{"compound": "Ag7W", "space_group": "I4/mmm, No. 139", "method": "v2-sregTM", "electronic density of states near the Fermi level (within about 0.2 eV) [states/eV per atom]": 0.591}
{"compound": "Cs6O2ClBr", "space_group": "Cmmm, No. 65", "method": "WC", "remark": "doubtful: it includes the strain energy of another functional's geometry", "E_form [eV/atom]": -1.60}
{"compound": "Be2Zn3S5", "space_group": "R3m", "method": "DFT (PBEsol)", "lowest zone-center optical phonon frequency (negative if imaginary) [cm⁻¹]": 54.74}
{"compound": "Mn2CaCs2Te4", "space_group": "C2/m, No. 12", "system": "+2.4% isotropic strain within the (010) plane", "method": "DFT (PBEsol)", "calculated minimum direct energy gap [eV]": 1.145}
{"compound": "fluorite-type SiO2", "observed": "SiO2 (phase not stated): formation enthalpy -911 kJ/mol (298 K, crystalline)", "method": "vdW-DF2", "E_form [eV/atom]": -1.57}
{"compound": "In2S3", "space_group": "P21/m, No. 11", "observed": "In2S3 (β, I41/amd): band gap 2.1 eV (indirect)", "method": "DD-r²SCANH", "calculated bandgap energy [eV]": 2.32}
{"compound": "GaAlP2", "space_group": "R3m", "system": "on the lattice of GaAlAs2", "method": "DFT (PBEsol)", "harmonic average of the effective mass of holes over crystal directions [mₑ]": 0.212}
{"compound": "GeSbGaTe4", "system": "sheet", "method": "r²SCAN+rVV10", "remark": "doubtful", "ionisation energy [eV]": 4.67}
{"compound": "KBiSTe", "space_group": "R3m", "method": "RPA@r²SCAN", "remark": "doubtful: it includes the strain energy of another functional's geometry", "E_form [eV/atom]": -0.82}
{"compound": "Sb4N6S", "space_group": "Pnnm", "method": "DFT (PBEsol)", "electron effective mass [mₑ]": 0.30}
{"compound": "LiS", "space_group": "P63/mmc", "method": "HSE06 hybrid DFT", "calculated bandgap energy [eV]": 2.25}
{"compound": "Sr2FeWO6", "space_group": "Fm-3m", "system": "spins ferromagnetic", "method": "DFT (PBEsol)", "theoretical density [g cm⁻³]": 7.221, "nearest-neighbor distance averaged over all atoms [Å]": 2.099}
{"compound": "Pt3CrS8", "space_group": "C2/m, No. 12", "method": "BEEF-vdW", "electronic density of states near the Fermi level (within about 0.4 eV) [states/eV per atom]": 0.273, "spin polarization near E_F [%]": 28.99, "highest spin moment of any atom [Bohr magnetons]": 2.687}
{"compound": "NbWTe5", "space_group": "P21/m", "method": "DFT-LDA", "remark": "doubtful: it includes the strain energy of another functional's geometry", "E_form [eV/atom]": -0.18}
{"compound": "Pd2Mg2TeSeO12", "space_group": "C2, No. 5", "method": "DFT (PBEsol)", "E_form [eV/atom]": -1.19}
{"compound": "C4Br4S3", "space_group": "P-1, No. 2", "system": "using the C4Cl4S3 cell parameters", "method": "HSE06+D3(BJ)", "calculated bandgap energy [eV]": 2.38}